Computed values

ZnSiO3 [Amm2] was studied in GGA-PBEsol, where its formation energy per atom equals -2.22 eV atom⁻¹. As measured, ZnSiO3 (phase not stated) has a formation enthalpy of -1260 kJ/mol (298 K).
Within AM05, CaH4S2Br2 [C2/m] is found to have a formation energy per atom of -0.75 eV atom⁻¹.
Within BLYP+D3, Mg3CaO4 [Pmmm, orthorhombic] is found to have a formation energy per atom of -3.12 eV atom⁻¹.
Within r²SCAN, HfTiNbSe6 [R3, rhombohedral] (remark: doubtful: it includes the strain energy of another functional's geometry) is found to have a formation energy per atom of -1.24 eV atom⁻¹.